First-principles data

* Ta$_{3}$W$_{2}$Mo(110) (space group No. 123), 9.1 Å thick: SCAN+rVV10 work function φ 4.85 eV
* Nb5Pd4As4 (space group I4/m), (110) surface, 14.8 Å film: DFT-PBEsol work function φ 4.27 eV
* CrMnSe$_{4}$ (space group No. 10), freestanding sheet, 2 ML: rVV10 work function φ 5.62 eV
* CaNi2P4 (space group Fddd), (010) surface, 11.5 Å film: DFT-PBEsol work function φ 4.00 eV
* Rh$_{2}$In$_{3}$, (0001) surface slab, thickness: approx. 11 Å: DFT (r2SCAN) work function φ 4.39 eV
* Mn$_{5}$Ir(10-10) (space group No. 189), 11.3 Å thick: HISS work function φ 4.50 eV
* NbNiGe (space group Pnma), (100) surface, 12.5 Å film: vdW-DF3-opt1 work function φ 4.94 eV
* MnFe$_{2}$Pt$_{8}$(100) (space group No. 12), 13.3 Å thick: DFT (r2SCAN) work function φ 4.54 eV
* AgMnSe2 (space group R3m), (11-20) surface, 5.5 Å film: DFT (LDA) (remark: not the ground state) work function φ 5.07 eV
* B31 NiSi(001), 5.5 Å thick: DFT-PBEsol work function φ 4.32 eV [expt.: NiSi (Pnma): work function = 4.7 eV]
* ScPdP(10-10) (space group No. 189), 17.0 Å thick: HISS work function φ 2.66 eV
* ZrReS4, sheet: r²SCAN+SOC work function φ 5.81 eV